* CaAu8Al4 (C2/m, no. 12), neutral interstitial aluminum (Al_i), calculated in a cell of 26 atoms: r2SCAN largest atomic shift in the host crystal 0.411 Å
* La2Y2O (P4/mmm, no. 123), neutral interstitial yttrium (Y_i), calculated in a cell of 30 atoms: r2SCAN largest atomic shift in the host crystal 0.553 Å
* HfWRuC (P-6m2, no. 187), neutral interstitial carbon (C_i), calculated in a cell of 32 atoms: r2SCAN largest atomic shift in the host crystal 0.164 Å
* VSnPtS6 (Cm, no. 8), neutral interstitial vanadium, calculated in a cell of 27 atoms: rVV10 largest atomic shift in the host crystal 0.435 Å
* In5GaP4Sb2 (C222, no. 21), neutral interstitial phosphorus (P_i), calculated in a cell of 24 atoms: r2SCAN largest atomic shift in the host crystal 0.532 Å
* Ca3Sc3ZnS8 (R-3m), neutral S interstitial, 60-atom cell: r2SCAN largest atomic shift in the host crystal 0.403 Å
* TiTaCN (R3m, no. 160), neutral boron at an interstitial site (B_i), calculated in a cell of 28 atoms: r2SCAN largest atomic shift in the host crystal 0.591 Å
* Na6CdGe2 (C2/m, no. 12), neutral germanium monovacancy (V_Ge), calculated in a cell of 36 atoms: r2SCAN largest atomic shift in the host crystal 0.465 Å
* MgZnGa2Al2O8 (Imm2, no. 44), neutral hydrogen at an interstitial site (H_i), calculated in a cell of 28 atoms: HSE06 largest atomic shift in the host crystal 0.049 Å
* PtNiAgAl3 (P3m1, no. 156), neutral interstitial silver (Ag_i), calculated in a cell of 24 atoms: r2SCAN (remark: doubtful: a label or description may not fit the structure that was computed) largest atomic shift in the host crystal 2.258 Å
* CdHgZnS3 (Pmm2), neutral H interstitial, 24-atom cell: r2SCAN largest atomic shift in the host crystal 0.533 Å
* In6ReO12 (R-3, no. 148), neutral copper at an interstitial site (Cu_i), calculated in a cell of 38 atoms: r2SCAN largest atomic shift in the host crystal 0.362 Å
* CaLa5Au6 (C2/m, no. 12), neutral interstitial calcium (Ca_i), calculated in a cell of 24 atoms: r2SCAN largest atomic shift in the host crystal 1.419 Å
* Y2Ni4SnGe3 (P-4m2, no. 115), neutral interstitial germanium (Ge_i), calculated in a cell of 30 atoms: r2SCAN largest atomic shift in the host crystal 1.129 Å
* CuHgInTe3 (Cm), neutral Te interstitial, 36-atom cell: r2SCAN largest atomic shift in the host crystal 1.925 Å
* Ti3InN (Cmmm, no. 65), neutral interstitial nitrogen (N_i), calculated in a cell of 30 atoms: r2SCAN largest atomic shift in the host crystal 0.291 Å
* PbP2O6 (P2_1/c, no. 14), neutral hydrogen at an interstitial site (H_i), calculated in a cell of 72 atoms: HSE06 largest atomic shift in the host crystal 0.815 Å
* Y3AlN (Cmcm), neutral Y vacancy (14-fold site), 30-atom cell: r2SCAN largest atomic shift in the host crystal 0.205 Å
* V4Cr3Ru (Pmmm, no. 47), neutral oxygen at an interstitial site (O_i), calculated in a cell of 32 atoms: r2SCAN largest atomic shift in the host crystal 0.339 Å
* TaNb5AsP5 (P1), neutral P interstitial, 48-atom cell: r2SCAN largest atomic shift in the host crystal 0.318 Å
* ScGaAlN3 (Cmc21), neutral H interstitial, 24-atom cell: r2SCAN largest atomic shift in the host crystal 0.352 Å
* Fe9PtNi2 (P4/mmm, no. 123), neutral iron monovacancy (V_Fe) (next to 9 Fe, 2 Ni and 2 Pt), calculated in a cell of 24 atoms: PBEsol largest atomic shift in the host crystal 0.142 Å
* RuAgBi2O6 (R3, no. 146), neutral copper at an interstitial site (Cu_i), calculated in a cell of 30 atoms: r2SCAN largest atomic shift in the host crystal 1.263 Å
* YTlGeBr6 (P312), neutral Tl interstitial, 27-atom cell: HSE06 largest atomic shift in the host crystal 0.321 Å
* Sn2GeTe4 (P-1, no. 2), neutral krypton at an interstitial site (Kr_i), calculated in a cell of 35 atoms: r2SCAN largest atomic shift in the host crystal 3.148 Å
* Ba2Cu4SnSb3 (P-4m2), neutral B interstitial, 30-atom cell: r2SCAN largest atomic shift in the host crystal 0.401 Å
* GaBNP (Pmc2_1, no. 26), neutral nitrogen monovacancy (V_N), calculated in a cell of 32 atoms: r2SCAN largest atomic shift in the host crystal 0.573 Å
* MgInVCl6 (P312, no. 149), neutral interstitial vanadium, calculated in a cell of 27 atoms: r2SCAN largest atomic shift in the host crystal 3.570 Å
* Ta2FeB2 (P4/mbm), neutral B vacancy, 30-atom cell: PBEsol largest atomic shift in the host crystal 0.079 Å
* Sn2SiGeO8 (C2, no. 5), neutral oxygen monovacancy (V_O) (site 3 of 4), calculated in a cell of 24 atoms: r2SCAN largest atomic shift in the host crystal 0.444 Å
* Ba2In2O5 (Pmm2, no. 25), neutral hydrogen at an interstitial site (H_i), calculated in a cell of 36 atoms: r2SCAN largest atomic shift in the host crystal 1.347 Å
* BaCuO2 (P3_121, no. 152), neutral helium at an interstitial site (He_i), calculated in a cell of 36 atoms: r2SCAN largest atomic shift in the host crystal 0.125 Å